{"formula": "clean rutile TiO2(110)", "case": "ordered monolayer of the carboxylic acid C9H18O2 (R-COOH → RCOO* + H*, R = octyl, H* on a surface anion), areal density 3.49 nm⁻², 2-molecule supercell", "xc": "rev-vdW-DF2", "remark": "this kind of calculation missed its lab check; sensitive to the slab's thickness", "monolayer thickness (from the uncoated surface's top atom to the molecules', not counting H) [Å]": 8.0}
{"formula": "bare TiN(100)", "case": "ordered monolayer of the carboxylic acid C7HF5O2 (R-COOH → RCOO* + ½ H2, R = pentafluorophenyl), 2.8 molecules per nm², 1 per cell", "xc": "rev-vdW-DF2", "remark": "this kind of calculation missed its lab check", "monolayer thickness (from the uncoated surface's top atom to the molecules', not counting H) [Å]": 6.4}
{"formula": "clean AlN(10-10)", "case": "ordered monolayer of the sulfonic acid C10H5F17O3S (R-SO3H → RSO3* + H*, R = 1H,1H,2H,2H-perfluorodecyl, H* on a surface anion), areal density 2.59 nm⁻², 2-molecule supercell", "xc": "rev-vdW-DF2", "remark": "this kind of calculation missed its lab check", "monolayer thickness (from the uncoated surface's top atom to the molecules', not counting H) [Å]": 11.7}
{"formula": "clean Al(111) single-crystal surface", "case": "ordered monolayer of the carboxylic acid C12H22O2 (R-COOH → RCOO* + ½ H2, R = undec-10-enyl), areal density 4.84 nm⁻², 1-molecule supercell", "xc": "rev-vdW-DF2", "remark": "this kind of calculation missed its lab check", "monolayer thickness (from the uncoated surface's top atom to the molecules', not counting H) [Å]": 14.4}
{"formula": "clean RuAl(110)", "case": "ordered monolayer of the thiol C11H22S (R-SH → RS* + ½ H2, R = undec-10-enyl), areal density 3.19 nm⁻², 2-molecule supercell", "xc": "rev-vdW-DF2", "remark": "this kind of calculation missed its lab check; r2SCAN+rVV10's magnetism here may be an artefact", "monolayer thickness (from the uncoated surface's top atom to the molecules', not counting H) [Å]": 10.4}
{"formula": "Si(110) surface whose outermost atoms are each bonded to one terminal H", "case": "ordered monolayer of the alkyne C14H26 (Si-H* + R-C≡CH → Si-CH=CHR*, R = dodecyl), areal density 3.19 nm⁻², 2-molecule supercell", "xc": "rev-vdW-DF2", "remark": "this kind of calculation missed its lab check", "monolayer thickness (from the uncoated surface's top atom to the molecules', not counting H) [Å]": 11.2}
{"formula": "clean GaN(10-10)", "case": "ordered monolayer of the phosphonic acid C6H7O3P (R-PO(OH)2 → RPO3H* + H*, R = phenyl, H* on a surface anion), areal density 3.04 nm⁻², 1-molecule supercell", "xc": "rev-vdW-DF2", "remark": "this kind of calculation missed its lab check; protons moved, so the layer isn't quite the equation's product", "monolayer thickness (from the uncoated surface's top atom to the molecules', not counting H) [Å]": 6.7}
{"formula": "OH-terminated 4H-SiC(0001), one OH per outermost Si atom", "case": "ordered monolayer of the aminosilane C14H16F17NSi (O-H* + R-SiMe2(NMe2) → O-SiMe2R* + HNMe2, R = 1H,1H,2H,2H-perfluorodecyl), areal density 2.04 nm⁻², 1-molecule supercell", "xc": "rev-vdW-DF2", "remark": "this kind of calculation missed its lab check; on the hexagonally stacked one of this polytype's two terraces; the reference surface relaxed to a lower form", "monolayer thickness (from the uncoated surface's top atom to the molecules', not counting H) [Å]": 10.3}